Computed values

Ni3CuAl6 (P3m1, #156) (+2.25% [1-100]/[0001] shear strain) was studied in r²SCAN+rVV10, where its mean density of states in a window of roughly ±0.2 eV centred on EF equals 0.223 states/eV per atom.
Ta2Co3NiSi4 (C222, #21) was studied in DFT (PBEsol), where its mean density of states in a window of roughly ±0.2 eV centred on EF equals 0.592 states/eV per atom, its DOS spin polarization near EF equals 2.48 %, its Voigt–Reuss–Hill shear modulus equals 102.7 GPa, its aggregate Young's modulus Y (VRH) equals 267.8 GPa, its maximum site-projected spin moment equals 0.124 Bohr magnetons and its isotropic Poisson ratio (VRH) equals 0.304.
TaPtS2Se2 (Cm) was studied in r²SCAN+D3(BJ), where its mean density of states in a window of roughly ±0.2 eV centred on EF equals 0.560 states/eV per atom.
B3AsSb2 (Cm, #8) was studied in DFT (PBEsol), where its mean density of states in a window of roughly ±0.2 eV centred on EF equals 0.150 states/eV per atom.
Within WC, Ti2InN MAX phase is found to have a mean density of states in a window of roughly ±0.2 eV centred on EF of 0.553 states/eV per atom.
Mg2LuAu2Ga2 (R-3m) (on the lattice of Mg2ScAu2Ga2) was studied in r2SCAN meta-GGA, where its mean density of states in a window of roughly ±0.2 eV centred on EF equals 0.320 states/eV per atom.
Y2Ni3MnGe4 (P-4m2, #115) ((001) in-plane biaxial strain of -0.8%) was studied in DFT (PBEsol), where its mean density of states in a window of roughly ±0.2 eV centred on EF equals 0.549 states/eV per atom, its maximum site-projected spin moment equals 2.447 Bohr magnetons and its average in-plane stress (σxx + σyy)/2 (tensile > 0) equals -1.284 GPa.
Ti6CrSb2 (Amm2, #38) (under 3 GPa) was studied in r²SCAN-L (remark: doubtful: the average over energy may be far from the value at the Fermi level itself, and can even change the other way), where its mean density of states in a window of roughly ±0.2 eV centred on EF equals 1.061 states/eV per atom.